DFT results

Formula	Case	Functional	Local p-channel spin population (PAW-sphere projection) [electrons]
2H-aluminium nitride	Ga–N complex (Ga_Al–N_i), charge +1, spin 1, about Cs symmetry, nucleus: N with 1 N at 1.27 Å and 2 Al at 1.88 Å, part of the defect, 1.27 Å from the atom with the most spin	HSE	0.536